First-principles data

Compound, Space group, Case, Theory, Calculated energy gap [eV]
Pt-Tl-Bi compound Pt2TlBi, "P-6m2, hexagonal", -, HSE06 with spin-orbit coupling, 0.0
SiAsS, "Pnna, orthorhombic", -, HSE, 3.0
Zr5Bi, P21/m, no spin, r²SCAN, 0.0
In2VTe4, P-3m1, -, HSE, 1.1